First-principles data

monoclinic HfO2 [P21/c], N on O's site next to interstitial H, charge -1, spin 1/2, on the O site with 3 Hf at a mean 2.08 Å, about C1 symmetry, nucleus: Hf with 7 O at 2.08 to 2.25 Å, 3.26 Å from the atom with the most spin | HSE06 (remark: hardly checked against measurements for such a metal; this charge is never the stable one; the orbital term is left out, and may be large; the isotropic part lacks core polarization) | ¹⁷⁷Hf principal hyperfine coupling constant (smallest in magnitude): -10.0 MHz | ¹⁷⁷Hf A-tensor eigenvalue of intermediate magnitude: -26.5 MHz | ¹⁷⁷Hf A-tensor eigenvalue of largest magnitude: -28.2 MHz